Calculated properties

| crystal | space group | case | functional | remark | result |
|---|---|---|---|---|---|
| the reaction cyclo[C(CH2CH3)CH2CHCHCHCH]* → PhEt* + H* on Mo(111) | - | PhEt: ethylbenzene | r2SCAN+rVV10//rev-vdW-DF2 | not checked against measurements | ΔE_rxn (species adsorbed separately) -0.67 eV |
| monoclinic HfO₂ | P2₁/c, monoclinic | indium on the hafnium site adjacent to silicon on the hafnium site, charge -1, C1 symmetry, local vibrational mode: the highest of 2, mainly a stretch of O-Si | HSE06 at r2SCAN's lattice | its lab check passed, but had no case like this | harmonic vibrational wavenumber 965 1/cm |
| cation-codoped polar orthorhombic ZrO₂ containing La (3.12% of cation sites) and Ta (3.12% of cation sites) | - | zero pressure, single Zr₃₀LaTaO₆₄ SQS realization, uniform (no nucleation or domain walls) switching through the tetragonal phase | r2SCAN+rVV10 | this method missed its lab check; real films switch at far lower fields | intrinsic E_c from the steepest slope of the path (forward) 10.1 MV/cm; intrinsic switching field from the maximum slope of the energy path, backward 9.9 MV/cm |
| gaseous AlCl(OtBu) | - | name: (tert-butoxo)chloroaluminium | binary-encounter-Bethe (BEB) theory on Hartree-Fock orbitals with an ωB97M-V threshold | not checked against measurements | ⟨σ_ion v⟩ for Maxwellian electrons at kT_e = 2 eV 4.5e-16 m³/s; ⟨σ_ion v⟩ for Maxwellian electrons at kT_e = 3 eV 3.3e-15 m³/s; ⟨σ_ion v⟩ for Maxwellian electrons at kT_e = 5 eV 2.2e-14 m³/s; ⟨σ_ion v⟩ for Maxwellian electrons at kT_e = 10 eV 1.2e-13 m³/s |
| amorphous InGaZnO4 of low density (5.53 g/cm³) | - | In atom (bonded to 6 O; 2.84 Å from the defect) at interstitial H (charge -1; as a hydroxyl; nearest metals Zn at 2.4 Å, Zn at 2.6 Å, In at 2.8 Å, Zn at 3.2 Å and In at 3.3 Å) | LAK on r2SCAN geometries | such values missed their lab check, which had only other elements; a learned potential made the glass; metals trap two of the electrons, and in HSE06 such forms are almost never as stable as charge +1; the sign means little, as η is near 1 | C_Q (e²qQ/h) of ¹¹⁵In 160 MHz |
| clean TiN(100) surface | - | reaction HfCl4 → HfCl3* + Cl* at a full inhibitor layer of acetylacetone (enol) (bound by Hacac → C5H7O2* + ½ H2; 3.4 per nm²), less one molecule per cell,, 1.78 nm² supercell, gas pressure 10 Pa | transition-state theory on optB88-vdW//r2SCAN+rVV10 | not checked against measurements; from a constrained structure, not a true saddle; the rate leaves out the wait in a deeper state, so may be far too fast; the top may be a constrained point on the way into the layer; with estimated vibrations | log10 of the reverse rate constant in s⁻¹ at 250 °C -3.1; log10 of the fraction of impinging molecules that react at 250 °C 0.0 |
| a-SiO₂ (4.1 OH/nm²) | - | band of the antisymmetric C-H stretch of CH3 bonded to N (the lower in wavenumber of 2 such; 3 modes per cell) at the reacting site before the step O-H* + O-Hf(NEtMe)3* → (O)2Hf(NEtMe)2* + HNEtMe (earlier: Hf(NEtMe)4 binds at O-H and loses NEtMe as HNEtMe), cell area 1.5 nm² | PBEsol | one small patch, and a learned potential made the glass | average length of the stretching bonds 1.110 Å |
| amorphous In-Ga-Zn oxide (In:Ga:Zn = 2:1:1) | - | O atom (bonded to 4 In at 2.12 to 2.47 Å), defect-free, quenched sample 3 | LAK on r2SCAN geometries | such values missed their lab check; a learned potential made the glass | ¹⁷O quadrupolar coupling constant C_Q 2.91 MHz |
| [Ag(NO₃)(H₂O)₃] in water | - | tetrahedral, singlet, ligand bound by 1 O; ligand, in any protonation state: nitrate | B3LYP-D4/C-PCM with 12 explicit outer waters | - | average Ag–O bond distance to the ligand 2.347 Å; average silver–water bond length 2.440 Å; no. of H-bonds donated to outer H₂O 6; total number of HBs accepted from the outer solvating waters 6 |
| surface reaction AlH(CH₃)₂Cl(ads) + Ir(CO)₃(ads) → Ir(CH₃)(CO)₃(ads) + AlH(CH₃)Cl(ads) on Al/Ir-terminated IrAl(110) | - | - | rev-vdW-DF2 | this method missed its lab check; a bond is so stretched that an adsorbate may be little more than its pieces | transition-state energy relative to the separately adsorbed reactants 1.56 eV |
| As₂CaPd₂ | I4/mmm, tetragonal | r2SCAN-relaxed structure | r2SCAN+SOC + Boltzmann transport with a constant relaxation time | the same calculation in r2SCAN missed its lab check on Hall coefficients for a constant mean free path | low-field Hall coefficient R_0 for H ∥ a at T = 295 K -0.268 ×10⁻¹⁰ m³/C; low-field ordinary R_H (295 K, H ∥ c) -0.287 ×10⁻¹⁰ m³/C; direction-averaged ordinary low-field Hall coefficient R_H at 295 K (negative for electrons) -0.274 ×10⁻¹⁰ m³/C |
| m-Hf₀.₅Zr₀.₅O₂ (1̄11) slab in vacuum (P21/c, 2 cation layers) | - | Hf and Zr planes interleaved one by one, at the film's relaxed in-plane lattice constants, as-cut reference areas, both faces bare | PBEsol on r2SCAN+rVV10 geometries | not checked against measurements | surface formation energy (mean of both faces) 1.02 J m⁻²; energy above the bulk monoclinic (P21/c) polymorph 701.8 meV per cation; magnitude of the vacuum-level offset between the two faces 0.12 eV |
| HfSiO4 | I41/amd | interstitial H, charge 0, spin 1/2, about C2 symmetry, nucleus: O with 1 Si at 1.64 Å and 2 Hf at 2.12 to 2.29 Å, 1.92 Å from the atom with the most spin, mean of 2 alike | HSE06 | this charge is never the stable one | ¹⁷O A_iso -52.9 MHz; ¹⁷O axial hyperfine parameter b with A∥ = a + 2b -19.9 MHz; ¹⁷O C_Q -2.68 MHz; electric field gradient asymmetry parameter 0.54; Voronoi atomic spin population ρ 0.111 electrons; l = 0 projected spin population in the atom's PAW sphere 0.007 electrons |
| amorphous Al₂O₃ surface with an OH density of 7.2 nm⁻² | - | reaction O-H* + HfCpCl3 → O-Hf(C5H5)Cl2* + HCl (HfCpCl3 = trichloro(cyclopentadienyl)hafnium), 1.11 nm² supercell | rev-vdW-DF2//r2SCAN+rVV10 | r2SCAN+rVV10 missed its lab check on barriers; a higher saddle may lie on the way; a lower path may exist; includes a surface proton's move; one patch of a glass that a learned potential made; other bonds change too; the slab has a lower form | energy barrier with respect to the adsorbed state 0.81 eV |
| non-crystalline Ga-Zn oxide of metal composition Ga:Zn = 1:1 | - | Zn atom (neighbours O at 1.92, 1.92 and 2.00 Å; nearest metal Ga at 2.68 Å; 1.82 Å from the defect) at an O vacancy (charge +1; the missing O was bonded to 1 Ga and 2 Zn; nearest metals Ga at 1.6 Å, Zn at 1.8 Å, Zn at 2.3 Å, Ga at 3.1 Å and Ga at 3.5 Å) | LAK on r2SCAN geometries | not checked against measurements; a learned potential made the glass; the isotropic part lacks core polarization; this form is never the stable one in HSE06 | contact hyperfine coupling to the Zn-67 nucleus 69.0 MHz; principal ⁶⁷Zn HFCC (smallest in magnitude) 56.0 MHz; intermediate-magnitude ⁶⁷Zn A-tensor principal component 62.0 MHz; largest-magnitude principal value of the ⁶⁷Zn hyperfine tensor 88.0 MHz |
| CH adsorbed on Si-terminated NbSi2(10-12) | - | - | rev-vdW-DF2 | this method missed its lab check | formation energy relative to CH₄(g) and H₂(g) 0.73 eV |
| amorphous phase of In-Ga-Zn-O with 4:1:1 cation stoichiometry | - | Zn atom (bonded to 5 O; 2.69 Å from the defect) at an O vacancy (charge 0; the missing O was bonded to 3 In and 1 Zn; nearest metals In at 1.9 Å, In at 2.0 Å, In at 2.4 Å, Zn at 2.7 Å and Ga at 3.6 Å) | LAK on r2SCAN geometries | such values missed their lab check; a learned potential made the glass; it may ionize in a larger cell | ⁶⁷Zn NQCC (C_Q) -25.1 MHz |
| freestanding (0001)-oriented film of wurtzite GaN (P63mc, 5 cation layers thick) | - | without adsorbed species | LDA on r2SCAN+rVV10 geometries | not checked against measurements; unsure, as the film's gap is nearly or fully closed in r2SCAN+rVV10; includes the effect of the field from its faces' net charge; it may have no barrier to the lower form; only metastable | surface excess energy per unit area relative to the parent crystal, averaged over both sides 3.168 J m⁻²; ΔE vs. bulk WZ (P63mc) 694.6 meV per cation |
| gas-phase bond fission of SbH₂F yielding SbH₂ + F | - | - | ωB97M-V//ωB97X-D3(BJ) | not checked against measurements | BDE at 0 K 4.30 eV |
| aqueous cleavage of the Ge-Si bond of GeH-Si at a corner of a ten-atom cage cut from silicon and capped with H, as on a (111) face, with Si elsewhere (a cluster model of SiGe) by HF2⁻ | - | 3 additional explicit water molecules, 1 M etchant, direct pathway without adduct formation | PBE0-D3(BJ)/SMD//B3LYP-D4 | this method missed its lab check | ΔG of the reactant complex vs. separated reactants (25 °C) 29.3 kJ/mol; ΔG‡ relative to separated reactants (Ge-F forming, Ge-Si breaking, H transfer, 25 °C) 178.1 kJ/mol; ΔG_PC relative to isolated reactants (T = 25 °C) 70.7 kJ/mol |
| amorphous phase of In-Ga-Zn-O with 2:3:1 cation stoichiometry | - | Zn atom (bonded to 4 O at 1.91 to 2.07 Å), defect-free, melt-quenched sample 1 | r²SCAN | such values missed their lab check; a learned potential made the glass | ⁶⁷Zn NQCC (C_Q) -26.3 MHz; quadrupolar asymmetry parameter η_Q 0.21 |
| AlN(101̄0) passivated with one NH₂ group on every outermost Al and one H atom on every outermost N | - | band of the symmetric C-H stretch of CH3 bonded to N (5 modes per cell) at the reacting site after the step N-H* + Hf(NMe2)4 → N-Hf(NMe2)3* + HNMe2, cell area 0.9 nm² | PBEsol | not checked against measurements; the product may have lower forms | per-cell infrared absorption intensity for light polarized normal to the surface 25 km/mol |
| pre-reaction complex of the gas-phase protolysis Al(CH₃)₂Cl + HCOOH → Al(HCOO)(CH₃)₂ + HCl | - | singlet state | r2SCAN-D4//ωB97X-D3(BJ) | not checked against measurements | ΔH(298 K) relative to separated reactants -118.5 kJ/mol |
| F atom transfer from adsorbed SiFN(CH₃)₂ to the Si-terminated TaSi₂(101̄2) surface, leaving SiN(CH₃)₂* | - | - | RPBE//rev-vdW-DF2 | - | transition-state energy relative to the adsorbed reactant 0.83 eV |
| AlMeCl2 adsorbed on bare Cu(111) | - | coverage 1.14 per nm², intact | rev-vdW-DF2 | the same calculation in r2SCAN+rVV10 missed its lab check; counts from the monomer, though the vapour can be largely dimers | binding energy to the surface (negative if bound) -1.21 eV |
| [12̄10] symmetric tilt grain boundary with boundary plane (404̄5) in hcp Ru | - | - | r²SCAN | this method missed its lab check | specific grain boundary energy 1.773 J m⁻²; excess volume per unit interface area 0.24 Å |
| gas-phase ion-pair dissociation e⁻ + RuOBr → RuBr⁺ + O⁻ + e⁻ | - | - | B2GP-PLYP-D3(BJ)//ωB97X-D3(BJ) | not checked against measurements; a ground state's spin is unsure | thermochemical reaction threshold ΔE(0 K) 11.53 eV |
| gas-phase reaction [Zn(SMe)2]2 → 2 Zn(SMe)2 | - | - | ωB97M(2)//PBE0-D3(BJ) | not checked against measurements | 298 K dissociation enthalpy 136.7 kJ/mol |
| gaseous Zr(NH2)(NMe2)2⁺ | - | singlet, cation of: amidobis(dimethylamido)zirconium | ωB97X-D3(BJ) | - | Zr partial atomic charge (Hirshfeld) 0.99 e; Hirshfeld charge of the amido ligand -0.10 e; Hirshfeld group charge per coordinated dimethylamide 0.05 e |
| added nitrogen atom in amorphous Ru₅₀Ta₅₀ | - | avg. over cells, w/o ZPE | PBEsol on rescaled r2SCAN geometries | not checked against measurements; a learned potential made the glass | E_sol (most stable site, per atom, vs. N₂ gas) -2.09 eV |
| atomic H adsorbed on Al/Ni-terminated NiAl(110) precovered with 12.8 Al per nm² | - | 0.94 nm² cell | rev-vdW-DF2 | - | change in work function due to adsorption 0.03 eV; upper end of the adsorbate's harmonic vibrational spectrum 1220 1/cm |
| the gas-phase abstraction SiHCl3 + H → SiHCl2 + HCl | - | - | transition-state theory with Eckart tunneling on CCSD(T)//ωB97X-D3(BJ) | this method's rates of abstraction were about tenfold off measurements | base-10 logarithm of the limiting high-pressure rate constant k_∞ in cm³ molecule⁻¹ s⁻¹ at 100 °C -22.1; base-10 logarithm of the limiting high-pressure rate constant k_∞ in cm³ molecule⁻¹ s⁻¹ at 200 °C -19.7; base-10 logarithm of the limiting high-pressure rate constant k_∞ in cm³ molecule⁻¹ s⁻¹ at 300 °C -18.0; base-10 logarithm of the limiting high-pressure rate constant k_∞ in cm³ molecule⁻¹ s⁻¹ at 400 °C -16.9 |